GaN, B_Ga-Nᵢ complex, charge -1, Cs symmetry, local vibrational mode: the 5th highest of 10; r²SCAN (remark: may lie within the host's longitudinal optical band); ¹¹B→¹⁰B isotope shift of the harmonic frequency for the defect's B atom 3.4 1/cm; ν_harm(¹⁵N) − ν_harm(¹⁴N) for isotopic substitution of the defect N -1.8 1/cm
PdSi (Pnma), isolated 0.61 nm thick (001) slab, 8 atomic layers, both faces Si-terminated and cut 0.73 Å above the next Pd layer; r²SCAN (remark: this method missed its lab check on elements' work functions); workfunction ϕ 4.64 eV